Within r2SCAN, the neutral point defect Si_Cu (next to 6 Cu and 6 Si) in Cu3 Si2 (#166) (supercell size: 35 atoms, chemical potential limit: Si-rich) is found to have an E_form of 1.6 eV.
Within r2SCAN+D3(BJ), the neutral point defect Al_Mo (site 3 of 3) in Al4 Cu4 Mo3 (#8) (33-site supercell, all Δμ = 0 relative to the elemental phases) is found to have an E_form of -0.3 eV.
Within r2SCAN, the neutral point defect V_Ti in C4 Nb1 Si2 Ti1 (#156) (32-site supercell, all Δμ = 0 relative to the elemental phases) is found to have an E_form of 6.5 eV.
Within r2SCAN+rVV10, the neutral point defect N_i in Ag1 Pd3 (#65) (supercell size: 32 atoms, chemical potential limit: Ag-rich) (remark: doubtful: it includes the strain energy of another functional's geometry) is found to have an E_form of 1.1 eV.
The neutral point defect V_Sn in Cr2 Sn1 Te4 (#141) (28-site supercell, all Δμ = 0 relative to the elemental phases) was studied in r2SCAN, where its E_form equals -0.2 eV.
The neutral point defect O_i in Hf1 S8 Sn1 Ti2 (#156) (36-site supercell, all Δμ = 0 relative to the elemental phases) was studied in r2SCAN+D3(BJ) (remark: doubtful: it includes the strain energy of another functional's geometry), where its E_form equals -1.0 eV.
A neutral Hf interstitial in La4HfZrO10 (Amm2) (48-atom cell, from the pure elements) was studied in HSE06, where its E_form equals 2.4 eV.
The neutral point defect V_Rb in Cr1 I3 Rb1 (#2) (30-site supercell, all Δμ = 0 relative to the elemental phases) was studied in PBEsol, where its E_form equals 2.2 eV.
The neutral point defect V_F (site 1 of 4) in BaBr2F8 (barium tetrafluorobromate) (#82) (44-site supercell, all Δμ = 0 relative to the elemental phases) was studied in PBEsol, where its E_form equals 2.4 eV.
Within MACE-MPA-0 (machine-learned potential), the neutral point defect V_Zr in Al1 C1 Sc2 Zr1 (#123) (30-site supercell, all Δμ = 0 relative to the elemental phases) is found to have an E_form of 3.1 eV.
Within HSE06, a neutral Cd vacancy in CdHgZn2Te4 (Amm2) (32-atom cell, from the pure elements) (remark: doubtful: it includes the strain energy of another functional's geometry) is found to have an E_form of 3.2 eV.
Within r2SCAN, the neutral point defect V_Rb in Br5 Cl1 Hf1 Rb2 (#107) (36-site supercell, all Δμ = 0 relative to the elemental phases) (remark: doubtful: the cell's symmetry or starting geometry may have kept it from a lower structure) is found to have an E_form of 5.3 eV.
Within PBEsol, the neutral point defect Ca_Sr in Ca1 Si1 Sr1 (#157) (27-site supercell, all Δμ = 0 relative to the elemental phases) is found to have an E_form of 0.0 eV.
The neutral point defect V_Ga (4-fold site) in Al1 Ca2 Ga3 Ir4 (#115) (30-site supercell, all Δμ = 0 relative to the elemental phases) was studied in optB88-vdW (remark: doubtful: it includes the strain energy of another functional's geometry), where its E_form equals 1.5 eV.
Within HSE06, the neutral point defect Zr_Fe in Fe3 Ge1 Zr2 (#194) (36-site supercell, all Δμ = 0 relative to the elemental phases) (remark: doubtful: it includes the strain energy of another functional's geometry) is found to have an E_form of 1.8 eV.
Within rev-vdW-DF2, a neutral C interstitial in TaNi4Cu (F-43m) (24-atom cell, from the pure elements) (remark: doubtful: it includes the strain energy of another functional's geometry) is found to have an E_form of 2.3 eV.